We ran DFT-r2SCAN on CaSbO2I (space group Cmcm) and found that its calculated minimum vertical gap between the valence and conduction bands is 3.54 eV and its calculated E_g (with SOC) is 3.02 eV.
We ran r2SCAN+rVV10 on BaAg2CrSe4 (space group I222) and found that its Cr-site V_zz is 2.18 ×10²¹ V/m², its chromium electric field gradient (EFG) asymmetry parameter is 0.56, its absolute value of eQV_zz/h at the chromium nucleus is 7.89 MHz, its highest ν_NQR(Cr) is 4.15 MHz, its Se-site V_zz is -14.2 ×10²¹ V/m² and its selenium electric field gradient (EFG) asymmetry parameter is 0.50.
When TiCuIn (space group Cmcm) is calculated with DFT-r2SCAN (remark: metallic, and in good metals electrons carry most of the heat), the B/G is 2.01, the P-wave velocity V_P is 4.88 km s⁻¹, the sound velocity v_T (shear mode) is 2.67 km s⁻¹, the average sound velocity is 2.97 km s⁻¹, the Debye temperature is 349 K and the minimum lattice thermal conductivity is 0.88 W m⁻¹ K⁻¹.
When La3PdPt3 (space group Imm2) is calculated with DFT-r2SCAN, the density of states at the Fermi level is 0.63 per eV per atom.
We ran DFT-HSE06 on ZnMnN (space group Cm) and found that its calculated band gap is 0.00 eV.
We ran DFT-r2SCAN on Cs4SrF6 (space group R-3c) and found that its calculated minimum vertical gap between the valence and conduction bands is 6.42 eV.
We ran r2SCAN+U shifted to the HSE06 gap on vanadium(III) fluoride (space group C2/c) and found that its direct absorption onset at α = 1 μm⁻¹ is 3.41 eV, its calculated absorption onset relative to the band gap is 0.21 eV, its direct absorption onset at α = 10 μm⁻¹ is 3.45 eV, its α_dir(589 nm) is 0.00 per μm and its ideal solar cell efficiency for a 0.5 μm thick absorber with direct absorption only is 1.6 %.
We ran DFT-r2SCAN on Zr3Pd2Zn (space group P4/mmm) and found that its absolute value of eQV_zz/h at the zinc nucleus is 3.93 MHz and its highest ν_NQR(Zn) is 1.18 MHz.